formula & symmetry & system & method & remark & result \\
\hline
Sc2(CN2)3 & R-3c, No. 167 & - & DD-RSH-CAM & - & calculated band gap Eg 5.98 eV \\
CaCoN & P42/mmc & - & r²SCAN & - & modulus of elasticity in shear 59 GPa; Young's modulus E 151 GPa \\
MgP2 & P6_3/mmc, No. 194 & treated as non-magnetic & optB86b-vdW & - & ρ_calc 2.76 g cm⁻³; DOS(EF) 0.471 per eV per atom \\
hexagonal FeInO3 & - & - & r2SCAN, Reuss's bound at 300 K & - & Reuss bulk modulus KR at 300 K (r2SCAN) 180.0 GPa \\
InSe3 & P1, No. 1 & - & Boltzmann equation in r2SCAN+rVV10 & relaxed again to a b axis 6% shorter than its try's & relative coherence contribution to the lattice thermal conductivity at 300 K (BTE, r2SCAN) 5.27 %; average frequency-normalised phonon broadening at 300 K at the r2SCAN level 2.2 % \\
TiW3 & Immm, No. 71 & - & r²SCAN & - & width of the spectral range with hyperbolic behavior 0.00 eV; chroma 3; CIELAB lightness 80; CIELAB a* 1; CIELAB b* 3; lowest principal plasma energy 4.90 eV \\
K2AgRhBr6 & P-3m1, No. 164 & - & r2SCAN+rVV10 & - & ρ_calc 4.20 g cm⁻³; formation energy ΔEcp relative to the most competing phases 33 meV/atom; E_coh per atom 3.04 eV per atom \\
AgGaTe2 & I-42d & - & Meep, on r2SCAN with the gap of HSE06 & - & zone efficiency of a planar lens at 532 nm 10.2 % \\
Al2BiAs & I-42d & (102) surface & r2SCAN+rVV10 & - & E_surf 0.74 J m-2 \\
BiTeCl & P6_3mc, No. 186 & - & r2SCAN+rVV10 & - & total magnetic moment per atom 0.00 Bohr magnetons per atom \\
FeIr & P-6m2 & - & r²SCAN & - & maximum on-site magnetic moment 2.97 μB; magnetic polarization J 0.00 T; absolute spin polarisation at the Fermi level 0.00 %; energy change from FM to the most stable non-FM ordering -216 meV per magnetic atom \\
Sc5Ti3N8 & R-3m, No. 166 & - & phonons alone in r2SCAN, at 300 K & - & r2SCAN electron mean free path at 300 K, including any spin-orbit correction 8.3 nm; electron-phonon resistivity ρe-ph at T = 300 K 15.37 μΩ-cm \\
Ti5C4N & R-3m, No. 166 & - & r2SCAN+rVV10 & - & modulus of elasticity in shear 209 GPa; Young's modulus E 500 GPa \\
ZrTi2O & Cmmm, No. 65 & - & linear response in r2SCAN & - & electron-phonon mass enhancement parameter λ 0.33 \\
Ti6SiN4 & Cmcm & - & r²SCAN & - & bulk modulus B0 222 GPa \\
Ag2AlBSe4 & I-4, No. 82 & temperature: 300 & Boltzmann equation in PBEsol & - & average lattice thermal conductivity at 300 K from the Boltzmann transport equation (PBEsol) 0.75 W/m-K; smallest eigenvalue of κ_lat (PBEsol, phonon BTE, T = 300 K) 0.59 W/m-K; ratio of κph in the most conductive direction to that in the least conductive (300 K, Boltzmann equation, PBEsol) 1.40; average fractional linewidth Γ/ω at T = 300 K from the phonon BTE with PBEsol force constants 4.30 %; interband tunnelling share of κ_lat at 300 K (Boltzmann equation, PBEsol functional) 20.00 % \\
NaInTe2 & I-42d & - & r2SCAN+rVV10 & - & ρ_calc 4.39 g cm⁻³; formation energy ΔEcp relative to the most competing phases 23 meV/atom; E_coh per atom 2.90 eV per atom \\
Rb2HgAsBr6 & Fm-3m & (110) surface & r²SCAN & - & E_surf 0.08 J m-2 \\
Nb3Al2C & P4132 & (110) surface & r²SCAN & - & E_surf 2.38 J m-2 \\
CuNpTe2 & P21/c & - & r²SCAN & - & bulk modulus B0 51 GPa \\
Zn3WN4 & Pmn21 & temperature: 300, mass of: W, mass: 96.0 & Boltzmann equation in r2SCAN, with W's mass set to 96 & - & κl,avg (300 K, BTE, r2SCAN, mass of one element modified) 31.46 W/m-K; phonon thermal conductivity κph in the highest-κ direction at 300 K, from the Boltzmann equation with r2SCAN and a modified mass for one element 35.25 W/m-K; lowest directional κL at 300 K (r2SCAN, phonon BTE, mass of one element altered) 28.64 W/m-K; κL,max/κL,min at 300 K (r²SCAN, BTE, mass of one element modified) 1.23; orientationally averaged lattice thermal conductivity κl at 300 K with monoisotopic elements and mass substitution on one species (Peierls–Boltzmann equation, r2SCAN) 33.15 W/m-K; average frequency-normalised phonon broadening at 300 K from Boltzmann transport in r2SCAN with a modified mass for one element 1.19 % \\
BaFeF4 & Cmc2_1, No. 36 & - & HSEsol & - & calculated band gap Eg 3.80 eV \\
Na2Y2O(BO3)2 & P2_1/c, No. 14 & - & r²SCAN & - & formation energy -3.03 eV per atom \\
Ru2Al3 & I4/mmm, No. 139 & - & PBEsol & - & intrinsic resistivity at 300 K 8.8 μΩ-cm \\